Calculated properties

Task: estimate the DFT-r2SCAN result for the (110) surface of L10 AuCu [P4/mmm] (4.0 Å film).
Answer: DOS within ~0.2 eV of EF 0.306 states/eV per atom

Task: estimate the WC result for a (100)-cut slab of palladium indium antimonide (Pd2InSb) (about 8 Å thick (on the ordered crystal's own axes), with Au for the outermost In).
Answer: DOS within ~0.2 eV of EF 0.607 states/eV per atom

Task: estimate the DFT-PBEsol result for iron antimonide (FeSb2) [#58].
Answer: DOS within ~0.2 eV of EF 0.871 states/eV per atom, spin polarization P close to the Fermi level -65.96 % and largest local spin magnetic moment μ_spin 1.058 μB

Q: What does rev-vdW-DF2 give for a sheet of Pb3Si2C3 [P3m1] (1 layer)?
A: The DOS within ~0.2 eV of EF is 0.208 states/eV per atom.

Task: estimate the DFT-PBEsol result for a (10-10)-cut slab of ordered Ta0.5Nb0.5C (about 8 Å thick, with Si for the outermost C).
Answer: DOS within ~0.2 eV of EF 0.764 states/eV per atom

Q: What does WC give for alpha-TiO [C2/m]?
A: The DOS within ~0.2 eV of EF is 0.392 states/eV per atom.

Q: What does rev-vdW-DF2 give for ordered Zr0.25Ti0.75 (0001) [#194] (7.0 Å film)?
A: The DOS within ~0.2 eV of EF is 1.858 states/eV per atom.

Task: estimate the DFT-PBE result for the (11-20) surface of AgAl [P-6m2] (5.8 Å film) (remark: doubtful).
Answer: DOS within ~0.2 eV of EF 0.337 states/eV per atom